{"compound": "Ru-Co-Ni-Cu compound Ru3CoNiCu5", "space_group": "P4mm, No. 99", "system": "under 8 GPa", "method": "HSEsol", "density of states within about 0.2 eV of the Fermi level [states/eV per atom]": 0.434, "spin polarisation near the Fermi level [%]": -13.26, "largest spin moment on one atom [μB]": 2.100}
{"compound": "zirconium manganese gallium germanide ZrMn6GaGe5", "space_group": "P-6m2, No. 187", "method": "HSE06", "calculated band gap [eV]": 0.00}